Simulation summary

When the band of the Hf-O stretch of OH bonded to Hf (mixed with the bend of OH bonded to Hf; the 2nd highest in wavenumber of 3 such; one mode per cell) at the reacting site before the step Hf-O-H* + SiCl4 → Hf-O-SiCl3* + HCl (earlier: HfCl4 binds at O-H and loses Cl as HCl, then H2O replaces the grafted group's Cl with OH, releasing HCl (three times)) on low-cristobalite SiO2(101) (single-silanol coverage: 4.9 nm⁻²) (lateral cell size 1.6 nm²) is calculated with rev-vdW-DF2 (remark: such values missed their lab check in r2SCAN+rVV10; less sure, as it couples to atoms that were held), the harmonic wavenumber is 609 cm-1.
When a Zn atom (bonded to 4 O; 2.81 Å from the defect) at an O vacancy holding two H (charge +2; as one H on metal and a hydroxyl; the missing O was bonded to 1 Ga and 2 Zn; nearest metals Ga at 1.8 Å, Zn at 2.5 Å, Zn at 2.8 Å, In at 3.1 Å and Ga at 3.7 Å) in low-density amorphous InGaZnO4 (4.75 g/cm³) is calculated with r²SCAN (remark: not checked against measurements; a learned potential made the glass; without the cell's charged background, about 0.2 eV higher per unit of positive charge; with the core hole its sign may differ), the initial-state Zn 1s binding-energy shift (relative to its element's mean in the defect-free film) is 0.06 eV and the initial-state Zn 1s binding-energy shift (relative to the same atom without the defect) is 0.52 eV.